DFT results

[HISS] interstitial H near the interface of SiO2 on 4H-SiC(1-100), 0.9 Å into the amorphous SiO2 from interface 1, bonded to 1 O at charge +1, bonded to 1 O at charge -1 (remark: one site in one model; the H stays a proton, with its electrons on the stack's own atoms; the same calculation in HSE06 missed its lab check): (+1/-1) charge transition level above the VBM of 4H-SiC = 2.02 eV
[r²SCAN] V_O centre in the near-interface region of the Al2O3/4H-SiC(0001) system, 5.9 Å into the amorphous Al2O3 from interface 1, the Si face, (0001), of 4H-SiC against Al2O3, at a site bonded to 3 Al (remark: one site in one model; includes a wider rearrangement of the stack; not converged with the cell's size; a lower structure may be missing; the same calculation in HSE06 missed its lab check): (+2/0) charge transition level above the VBM of 4H-SiC = 1.37 eV